{"formula": "Cu₂CdGeTeSe₃", "sg": "Cm", "case": "vacant Cu site", "xc": "r2SCAN+rVV10 with HSE06 band edges", "transition level above valence band (0/-1) [eV]": 0.04, "transition level below conduction band (0/-1) [eV]": 0.76}